Compound, Space group, System, Method, Remark, Result
cubic Ni4PaPt (110) surface, #216, -, "BEEF-vdW, on RPBE's structures", -, E_ads(H) from BEEF-vdW -0.58 eV; E_ads(S) from BEEF-vdW -2.45 eV; E_ads(H) − E_ads(S) (BEEF-vdW) 1.88 eV
cubic Laves phase W2Zr, -, -, RPBE, +2.74 eV and +3.30 eV on other faces, carbon adsorption energy minus oxygen adsorption energy calculated with the RPBE functional 3.18 eV
trigonal BiCaCl6K, #163, -, HSEsol, -, calculated lowest direct bandgap 5.25 eV; crystal density 2.88 g/cm3; signed distance to the hull of all other phases (positive above) -2 meV/atom
monoclinic Mg3Se2Te, #9, -, G0W0 with the Wannier-Mott model (from r2SCAN), with the binding by the Wannier-Mott model, calculated G0W0+BSE optical gap 4.03 eV; lowest direct excitonic transition energy from G₀W₀ and the Bethe–Salpeter equation 4.04 eV
triclinic Ag2HgSe3SnTe, #1, -, r2SCAN+rVV10, -, volume per atom 28.3 A^3/atom
orthorhombic Au3CsGa2, #62, -, DFT (r2SCAN), -, crystal density 10.42 g/cm3; signed distance to the hull of all other phases (positive above) -16 meV/atom; cohesive energy (E_coh) 3.12 eV/atom; DOS(EF) 0.32 per eV per atom
Ca7Zn24GeO32, P1, -, MS2, -, calculated band-gap energy 0.00 eV
cubic Ga12RuTb4, #229, -, DFT (r2SCAN), 4f moments left out, net magnetic moment μ 0.00 μ_B/atom
double perovskite barium gadolinium niobate, #87, -, DFT (r2SCAN), -, Wulff shape elongation 1.1; Wulff shape flatness 1; fractional area of the dominant set of symmetry-equivalent faces on the Wulff polyhedron 23.6 %; weighted surface energy of the Wulff shape 1.10 J m-2; formation energy at a particle size of 5 nm -3.209 eV/atom; Wulff crystal sphericity 0.93
tetragonal Be3Co4Ti (113) surface, #123, no spin, DFT (r2SCAN), -, work function Φ 4.34 eV
tetragonal Ni2Pd, #139, N in an interstitial position (N(i)), DFT (r2SCAN), -, binding energy for single-N insertion -0.81 eV; partial atomic volume of a single added N atom 7.8 Å³; net spin moment change of the simulation cell after inserting one nitrogen atom -1.37 μ_B
Zn2Si2SbAs3, C2, "start: r²SCAN, carriers: holes", G₀W₀@r2SCAN, -, single-shot GW effective mass of holes in the lightest direction 0.26 m_0; hole mass mh at the G_0W_0 level (max. over directions) 0.46 m_0; assured hole density-of-states effective mass (G0W0) 0.33 m_0; G0W0 Fermi surface complexity factor for holes 0.9; assured p-type complexity factor calculated with G0W0 0.9